DFT results

crystal  case  functional  remark  smallest unit cell dimension [angstrom]  intermediate unit-cell dimension [angstrom]  max(a, b, c) [angstrom]  unit-cell volume per formula unit (V/Z) [Å³]  maximum displacement from an ideal lattice site [angstrom]
anatase-phase TiO2 in which 3 V and 1 Li replace Ti atoms in a cell of 16 formula units  most favorable arrangement found, P1 symmetry, no external stress  r2SCAN+rVV10  not checked against measurements  3.765  3.787  9.403  33.52  0.32
α-PbO2-type TiO2 supercell of 16 formula units with 1 Ti replaced by Bi and another 1 by Ta  most favorable arrangement found, P1 symmetry, no external stress  r2SCAN+rVV10  not checked against measurements; the α-PbO2-type cell's phonons weren't tested  4.602  4.952  5.547  31.60  0.41